## fluorinated rutile SnO<sub>2</sub>(110) surface with F coverage of 9.3 nm⁻², ligand transfer F* + Hhfac → hfac* + HF, which hands hfac to a top Sn atom (originally bonded to 5 O and 1 F), in-plane supercell area: 1.29 nm2
rev-vdW-DF2//r2SCAN+rVV10 results
remark: r2SCAN+rVV10 missed its lab check on barriers; a lower path may exist; sensitive to the slab's thickness
intrinsic activation energy (relative to the adsorbed reactant): 0.97 eV
saddle-point energy relative to the separated reactants: 0.52 eV
reverse barrier from the adsorbed products: 0.24 eV

## bare Ge(100), with buckled dimers (p(2×2)), reaction MgCp2 → Mg(C5H5)* + C5H5* (dissociative adsorption), 1.28 nm² cell
r2SCAN+rVV10 results
remark: this method missed its lab check on barriers
ΔE‡ (from an intermediate): 0.61 eV
ΔE<sub>TS</sub> with reactants at infinite separation as reference: -0.75 eV
activation energy of the reverse reaction starting from an intermediate: 0.43 eV
overall energy barrier (largest rise from any state to a later one): 0.61 eV

## a-SiO<sub>2</sub> surface with an areal OH density of 4.1 × 10¹⁴ cm⁻², reaction O-H* + SiH3(NsBu2) → O-SiH3* + HNsBu2 (first ligand exchange; NsBu2 = di-sec-butylamido), computational cell spanning 1.45 nm^2
RPBE//r2SCAN+rVV10 results
remark: r2SCAN+rVV10 missed its lab check on barriers; one patch of a glass that a learned potential made
activation barrier, largest rise from a minimum to a saddle: 0.27 eV
saddle-point energy relative to the reactant asymptote: 0.59 eV
E<sub>a</sub>,rev, largest minimum-to-saddle rise: 0.56 eV
overall barrier for reaction and desorption, taken as the largest uphill energy difference from any earlier to any later state: 0.59 eV

## Si<sub>0.5</sub>Ge<sub>0.5</sub>(100)-2×1 with one H saturating the dangling bond of each dimer atom, etch step (*Si)2(*SiH)GeH → the surface without it + GeH2(g) (GeH2 leaving, with its neighbour's H), at the Ge that starts bonded to H at 1.54, Si at 2.40, Si at 2.41 and Si at 2.44 Å, whose 2.41 Å bond breaks, whose 2.40 Å bond breaks, whose 2.44 Å bond breaks, 1.22 nm² cell
RPBE//r2SCAN+rVV10 results
remark: r2SCAN+rVV10 missed its lab check on barriers; for the first to leave a perfect terrace; one random arrangement of the alloy; the products lie above the transition state; the saddle covers only part of the step
activation energy barrier: 1.43 eV

## 6-fold site of α-AlF<sub>3</sub>(01-12), ligand transfer F* + AlCl(CH3)2 → CH3* + AlFCl(CH3), which hands CH3 to a top Al atom (originally bonded to 6 F; already with 2 CH3 in place of as many F), in-plane supercell area: 1.92 nm2
rev-vdW-DF2//r2SCAN+rVV10 results
remark: r2SCAN+rVV10 missed its lab check on barriers; a higher saddle may lie on the way; a lower path may exist; other bonds change too; the barrier may be largely the molecule's release from another site
intrinsic activation energy (relative to the adsorbed reactant): 1.09 eV
saddle-point energy relative to the separated reactants: -0.72 eV
activation energy of the reverse reaction, measured from an intermediate: 0.69 eV
effective barrier including desorption, defined as the largest rise from any state to a later state: 2.39 eV

## β-phase Si<sub>3</sub>N<sub>4</sub>(0001) at coverages of 6.0 NH<sub>2</sub> nm⁻² and 6.0 NH nm⁻², reaction N-H* + As(NMe2)3 → N-As(NMe2)2* + HNMe2 (first ligand exchange), computational cell spanning 1.50 nm^2
HSE06-D3(BJ)//r2SCAN+rVV10 with a ωB97M-V cluster correction results
remark: r2SCAN+rVV10 missed its lab check on barriers
E<sub>a</sub> (from the adsorbed state): 1.48 eV
saddle-point energy relative to the reactant asymptote: 0.78 eV
reverse barrier from the adsorbed products: 0.13 eV

## α-Al<sub>2</sub>O<sub>3</sub>(0001), hydroxylated, 15.3 bridging OH groups/nm², reaction O-H* + (O)2BCl* → (O)3B* + HCl (later ligand exchange; following O-H* + BCl3 → O-BCl2* + HCl and then O-H* + O-BCl2* → (O)2BCl* + HCl; the grafted B is bonded to two O and one OH of the surface), 1.37 nm² simulation cell
HSE06-D3(BJ)//r2SCAN+rVV10 results
remark: r2SCAN+rVV10 missed its lab check on barriers
activation energy barrier (E<sub>a</sub>): 0.23 eV
reverse barrier from the adsorbed products: 0.35 eV
energetic span of the reaction path, desorption included (largest rise from any state to a later one): 0.55 eV

## clean Ir(111), reaction TiCl4 → TiCl3* + Cl* (dissociative adsorption), 1.02 nm² simulation cell
r2SCAN+rVV10 results
remark: this method missed its lab check on barriers; a lower path may exist
activation barrier from the adsorbed state: 0.33 eV
ΔE<sub>TS</sub> with reactants at infinite separation as reference: -2.03 eV
backward reaction barrier: 0.17 eV

## amorphous Si2N2O with 1.7 NH2, 3.4 OH and 3.4 NH per nm², etch step (*N)(*O)2Si(NH2) + HF(g) + H2O(g) → (*N)(*O)SiF(NH2) + *OH + H2O(g) (HF breaking the Si-O back bond, with H2O as the proton's relay), at the Si that starts bonded to O at 1.63, O at 1.64, N at 1.71 and N at 1.72 Å, whose 1.63 Å bond breaks, 1.18 nm² cell
RPBE//r2SCAN+rVV10 results
remark: r2SCAN+rVV10 missed its lab check on barriers; a higher saddle may lie on the way; a lower path may exist; its edge-sharing tetrahedra may be unusually reactive; one patch of a glass that a learned potential made; one site of one small amorphous model; the surface is metastable, as it has a lower form
energy barrier from the adsorbed reactants to the transition state: 1.36 eV
saddle-point energy relative to the separated-reactant asymptote: 0.56 eV
reverse barrier from the adsorbed products: 0.78 eV

## (0001) LaF<sub>3</sub> surface, ligand transfer F* + HBr → Br* + HF, which hands Br to a top La atom (originally bonded to 9 F), in-plane supercell area: 1.33 nm2
HSE06-D3(BJ)//r2SCAN+rVV10 results
remark: r2SCAN+rVV10 missed its lab check on barriers; a lower path may exist
intrinsic activation energy (relative to the adsorbed reactant): 0.05 eV
saddle-point energy relative to the separated reactants: -0.48 eV
reverse barrier from the adsorbed products: 0.42 eV

## H-terminated Si(100)-(2×1) with one H per dimer atom, reaction Si-H* + Ti(C5Me5)(OMe)3 → Si-Ti(C5Me5)(OMe)2* + MeOH (ligand exchange on a hydrogen-ended surface), computational cell spanning 1.18 nm^2
r2SCAN+rVV10 results
remark: not checked against measurements; the saddle may be that of another motion
E<sub>a</sub> (from the adsorbed state): 1.22 eV
saddle-point energy relative to the reactant asymptote: 0.49 eV
reverse barrier from the adsorbed products: 0.06 eV
overall barrier for reaction and desorption, taken as the largest uphill energy difference from any earlier to any later state: 1.39 eV

## otherwise H-covered diamond(111), reaction H(g) + F* → HF(g) (abstraction by a radical) at a surface C atom, a neighbouring C bears H, 0.88 nm² cell
RPBE//r2SCAN+rVV10 results
remark: r2SCAN+rVV10 missed its lab check on barriers
activation barrier from the adsorbed state: 0.62 eV
ΔE<sub>TS</sub> with reactants at infinite separation as reference: 0.66 eV
reverse barrier from the adsorbed products: 1.79 eV
energetic span of the reaction path, desorption included (largest rise from any state to a later one): 0.66 eV

## H-covered Ge(001)-2×1, reaction GeCl2(g) + H* → GeHCl2* (insertion in a surface bond) at a surface Sn atom next to Ge, 2.56 nm² cell
r2SCAN+rVV10 results
remark: not checked against measurements
activation barrier from the adsorbed state: 0.98 eV
ΔE<sub>TS</sub> with reactants at infinite separation as reference: 0.15 eV
backward reaction barrier: 1.48 eV
overall energy barrier (largest rise from any state to a later one): 0.98 eV

## vitreous GeSe<sub>2</sub>, reaction Ge-Se + HBr → Ge-Br + H-Se of one molecule with one Ge-Se bond, one site chosen for a low-lying TS, d(Ge–Se) = 2.39 Å, ∠Ge–Se–Ge = 103°, 4 Se on the attacked Ge, 2 Ge on the leaving Se
r2SCAN on r2SCAN+rVV10 geometries results
remark: barely checked against measurements; a learned potential made the glass; probably about 0.2 eV too low, to judge by coupled cluster on molecules; the highest of 3 saddles; a higher saddle may lie on the way
reaction barrier measured from the molecule's most stable state beside the bond: 0.51 eV

## AlN (0001) growth surface, 2×2, with N adatoms and H surface coverage, reaction Al(CH3)3(g) + H* → Al(CH3)2* + CH4(g) (exchange with a surface group; the molecule's C atom bonds to the surface group's H atom, and the rest of the molecule stays on the surface) at a surface N adatom, 1.00 nm² simulation cell
rev-vdW-DF2//r2SCAN+rVV10 results
remark: not checked against measurements
activation barrier, largest rise from a minimum to a saddle: 1.48 eV

## bare a-InGaZnO<sub>4</sub>, etch step F2(g) → F (on 1 O) + F (on 2 Zn) (F2 breaking its F-F bond), lateral cell size: 1.16 nm²
r2SCAN+rVV10 results
remark: not checked against measurements; no saddle was found; one patch of a glass that a learned potential made; the barrier from the intact adsorbed state is unknown
E<sub>a</sub> from the start of the path: 0.00 eV

## 3C-SiC(001)-2×1 with the rest of the surface covered by H, reaction H(g) + NH2* → NH* + H2(g) (abstraction by a radical) at a surface Si atom, H adsorbed on a neighbouring Si atom, 1.52 nm² slab cell
HSE06-D3(BJ)//r2SCAN+rVV10 results
remark: r2SCAN+rVV10 missed its lab check on barriers; an electron probably moves on adsorption; the surface has already gained unpaired spins
activation barrier from the adsorbed state: 1.20 eV

## fluorinated m-ZrO<sub>2</sub>(-111) with 18.0 F/nm², ligand transfer F* + NbCl5 → Cl* + NbFCl4, which hands Cl to a top Zr atom (originally bonded to 5 F and 3 O), in-plane supercell area: 1.33 nm2
ωB97M-V//r2SCAN+rVV10 results
remark: r2SCAN+rVV10 missed its lab check on barriers; a higher saddle may lie on the way; the starting site has a lower form; the surface is metastable, as it has a lower form
intrinsic activation energy (relative to the adsorbed reactant): 0.46 eV
saddle-point energy relative to the separated reactants: -0.42 eV
reverse barrier from the adsorbed products: 0.04 eV

## β-ZrF4(100), ligand transfer F* + SiFCl3 → Cl* + SiF2Cl2, which hands Cl to a top Zr atom (originally bonded to 6 F), 1.54 nm² cell
RPBE//r2SCAN+rVV10 results
remark: r2SCAN+rVV10 missed its lab check on barriers
intrinsic activation energy (relative to the adsorbed reactant): 1.29 eV
saddle-point energy relative to the separated reactants: 1.71 eV
reverse barrier from the adsorbed products: 1.05 eV
effective barrier including desorption, defined as the largest rise from any state to a later state: 1.71 eV

## bare monoclinic HfO2(-111), ligand transfer O* + SOF2 → O-SOF* + F*, which hands F to a top Hf atom (originally bonded to 6 O), 1.31 nm² cell
r2SCAN+rVV10 results
remark: not checked against measurements
intrinsic activation energy (relative to the adsorbed reactant): 0.02 eV
saddle-point energy relative to the separated reactants: -1.12 eV
backward reaction barrier: 1.61 eV
overall barrier (largest rise from any state to a later one): 0.02 eV

## hydroxylated β-Ga<sub>2</sub>O<sub>3</sub>(010) with a terminal-OH coverage of 5.8 per nm² and a bridging-OH coverage of 5.8 per nm², reaction O-SnI3* + H2O → O-SnI2(OH)* + HI (co-reactant's ligand exchange; following O-H* + SnI4 → O-SnI3* + HI; the grafted Sn is bonded to one O and two OH of the surface), 1.37 nm² simulation cell
rev-vdW-DF2//r2SCAN+rVV10 results
remark: r2SCAN+rVV10 missed its lab check on barriers; a higher saddle may lie on the way; the barrier may be largely the molecule's release from another site; the saddle covers only part of the step
activation barrier from the adsorbed state: 1.30 eV
ΔE<sub>TS</sub> with reactants at infinite separation as reference: 0.49 eV
energetic span of the reaction path, desorption included (largest rise from any state to a later one): 1.45 eV

## (110) face of In<sub>0.5</sub>Ga<sub>0.5</sub>As with no preadsorbed species, etch step Cl2(g) → Cl (on 1 As) + Cl (on 1 Ga) (Cl2 breaking its Cl-Cl bond), lateral cell size: 1.46 nm²
r2SCAN+rVV10 results
remark: not checked against measurements; the alloy is an ordered stand-in
E<sub>a</sub> from the start of the path: 0.03 eV
saddle-point energy relative to the separated-reactant asymptote: -0.67 eV
ΔE‡_rev: 2.22 eV

## otherwise unpassivated GaSb(110) surface, reaction C(CH3)3* → H* + CH2C(CH3)2(g) (β-hydride elimination; the group's β H atom goes to a surface Sb atom that is bonded to its site) at two bonded surface atoms (Ga-C(CH3)3 and bare Sb), 1.58 nm² simulation cell
r2SCAN+rVV10 results
remark: not checked against measurements; a lower path may exist
activation barrier relative to the start of the reaction pathway: 1.86 eV
reverse barrier from the adsorbed products: 0.53 eV

## ZnF2(110), ligand transfer F* + AlCl(CH3)2 → Cl* + AlF(CH3)2, which hands Cl to a top Zn atom (originally bonded to 5 F; already with 1 Cl in place of as many F), 1.65 nm² cell
HSE06-D3(BJ)//r2SCAN+rVV10 results
remark: r2SCAN+rVV10 missed its lab check on barriers; a higher saddle may lie on the way; a lower path may exist; other bonds change too
E<sub>a</sub> from the initial state of the path: 0.42 eV
saddle-point energy relative to the separated reactants: -1.64 eV
reverse barrier from the adsorbed products: 0.04 eV